Calculated properties

crystal & space group & method & remark & formation energy [eV/atom] \\
\hline
Pd3NiPt4Si4 & I-42m & AM05 & doubtful: it includes the strain energy of another functional's geometry & -0.67 \\
Zr2Se3Te & P-6m2 & MS2 & doubtful: it includes the strain energy of another functional's geometry & -1.15 \\